* Co2PCl (R3m): LDA (remark: doubtful: it relaxed to a cell whose proportions differ from the given one's by over 8%) density of states within about 0.2 eV of the Fermi energy 0.671 states/eV per atom, Fermi velocity averaged over the Fermi surface 2.522 10⁵ m/s, spin polarization ratio near the Fermi energy -36.86 %, maximum local spin moment 1.050 Bohr magnetons
* SbNi2AlO6 (R3, No. 146): GGA-PBE (remark: doubtful) hole effective mass (harmonic mean over directions) 5.804 m₀
* Mg4CaO5 (Immm): GGA-PBE mean atomic volume 10.8 Å^3/atom
* RhPtAl2 (P4/mmm), -2.25% biaxial strain in the (001) plane, other dimensions held: r²SCAN density of states within about 0.2 eV of the Fermi energy 0.418 states/eV per atom, Fermi velocity averaged over the Fermi surface 5.622 10⁵ m/s, strain energy per atom 22.28 meV per atom, average in-plane stress (tensile positive) -12.06 GPa